SiO$_2$(101) (α-cristobalite, 4.9 Si–CH$_3$ nm⁻²), Ru atom (in O4Ru; bonded to 4 O) of reacted RuO4 (turned into CH3O4Ru (with CH3 from the slab, on Si)), surface coverage 0.61 nm⁻²
functional: HSE06 ΔSCF on r2SCAN+rVV10 geometries
remark: its lab check passed, but had no case like this; its calibration, in a metal, may not carry over; other products may be lower; less sure, as electrons probably drifted into a level that the hole pulls down; functionals disagree widely; less sure for a transition metal in a compound
Ru 3d5/2 binding energy (referenced to the vacuum level of the adsorbate-free surface, calibrated to one measured line): 291.80 eV

Ru(0001), with a quarter layer of O in hcp hollows (2×2), surface Ru atom (bonded to 9 Ru, and to N of the adsorbate; 1.2 Å below the adsorbate-free surface's top heavy atom) beside intact adsorbed NH, coverage 0.99 per nm²
functional: r2SCAN ΔSCF on r2SCAN+rVV10 geometries
Ru 3d5/2 core-level binding energy (CLBE, Fermi-level reference, aligned to one measured peak): 279.73 eV
Ru 3d5/2 binding energy shift relative to the substrate peak: -0.26 eV
Ru 3d5/2 BE shift from the substrate line (initial-state part only): -0.17 eV
final-state component of the Ru 3d5/2 CLS (referenced to the substrate line): -0.09 eV

(2×2) phase of fcc-site O on Pt(111) at 1/4 ML coverage, Ru atom (in C8H10O2Ru; bonded to 6 C, and to O of the surface) of the adsorbed product of the step Ru(dmbd)(CO)3 → Ru(dmbd)(CO)2* + CO* (dmbd = 2,3-dimethylbutadiene), surface coverage 0.94 nm⁻²
functional: PBEsol ΔSCF on r2SCAN+rVV10 geometries
remark: its lab check passed, but had no case like this; the program warned about the relaxation's electronic state; its calibration, in a metal, may not carry over; the product may have lower forms; less sure for a transition metal in a compound
Ru 3d5/2 core-level binding energy (CLBE, Fermi-level reference, aligned to one measured peak): 280.44 eV